Calculated properties

r²SCAN gives SrBiO2(NO3) (Cm) a heat of formation of -1.50 eV per atom.
r²SCAN+rVV10 predicts that C13H9IN2O6 (P-1) has a heat of formation of -0.28 eV per atom.
r²SCAN predicts that Gd2Fe17N3 (R-3m) has a heat of formation of -0.26 eV per atom.
r²SCAN predicts that YbRuRhGe2 (I-4m2) has a heat of formation of -0.78 eV per atom.
r²SCAN+U predicts that BaZnCo2F8 (P-1) has a heat of formation of -2.79 eV per atom.
r²SCAN+rVV10 predicts that KAlSiS4 (I-4) has a heat of formation of -1.14 eV per atom.
r²SCAN predicts that WMo2PtN (P4/mmm) has a heat of formation of -0.23 eV per atom.
r²SCAN gives Mg3Rh2Ga4 (C2/m) a heat of formation of -0.49 eV per atom.
r²SCAN gives BaCeCuS4 (P21/m) a heat of formation of -1.68 eV per atom.
r²SCAN+rVV10 gives Rb8AuI4Cl3 (R-3m) a heat of formation of -1.71 eV per atom.
r²SCAN gives Zr2AuP (R-3m) a heat of formation of -1.03 eV per atom.
r²SCAN predicts that Pt2Ge3 (P6_3/mmc) has a heat of formation of -0.35 eV per atom.
r²SCAN gives Hf2CoGa (P21/m) a heat of formation of -0.43 eV per atom.
r²SCAN+U gives Na2CaNpO4 (P2/m) a heat of formation of -2.82 eV per atom.
r²SCAN+rVV10 gives KIrCl6 (F-43m) a heat of formation of -1.02 eV per atom.
r²SCAN+rVV10 predicts that (NH4)2C4O4 (P2_1/c) has a heat of formation of -0.60 eV per atom.
r²SCAN gives Ba6PdPtAu (P-31c) a heat of formation of -0.58 eV per atom.
r²SCAN predicts that Hf3TiAl8 (R3m) has a heat of formation of -0.47 eV per atom.
r²SCAN+U gives CdCrPuO6 (P-31c) a heat of formation of -2.08 eV per atom.
r²SCAN predicts that Mn5SiP2 (Immm) has a heat of formation of -0.39 eV per atom.
r²SCAN+rVV10 predicts that (H3O)Sc(H5O2)F5·2H2O (Pc) has a heat of formation of -1.76 eV per atom.
r²SCAN gives LaSc2Rh (Pnma) a heat of formation of -0.49 eV per atom.
r²SCAN gives MgRh2Al (P4/mmm) a heat of formation of -0.88 eV per atom.
r²SCAN+rVV10 gives Ra2Cu2PuSe5 (C2/m) a heat of formation of -1.52 eV per atom.